DFT results

uncharged 180-degree domain wall in monolayer PbGeSe$_2$ with the SnS structure (Pb and Se below, Ge and Se above), started on a row with a lower metal, two walls per 10 cells by r2SCAN+rVV10 (remark: not checked against measurements; the wall may be at a saddle, and functionals differ widely) -> σ$_{DW}$ (negative if stripe domains are more stable) 62.47 meV/Å, wall width from the steepest gradient between rows 3.8 angstrom, maximum polar displacement between domain walls normalized to the single-domain value 1.07
uncharged 180-degree domain wall in monolayer PbGeS$_2$ with the SnS structure (Pb and S below, Ge and S above), domain period of 6 cells (two walls), walls started on rows of upper-side metal atoms by DFT (PBEsol) (remark: not checked against measurements; the wall may be at a saddle, and functionals differ widely) -> σ$_{DW}$ (negative if stripe domains are more stable) 45.76 meV/Å, maximum polar displacement between domain walls normalized to the single-domain value 1.14
an uncharged 180° domain wall in an SnS-type monolayer of SiS, started on a row with an upper metal, two walls per 6 cells by DFT (PBEsol) (remark: not checked against measurements; the wall may be at a saddle, and functionals differ widely) -> σ$_{DW}$ (negative if stripe domains are more stable) 261.17 meV/Å, maximum polar displacement between domain walls normalized to the single-domain value 1.05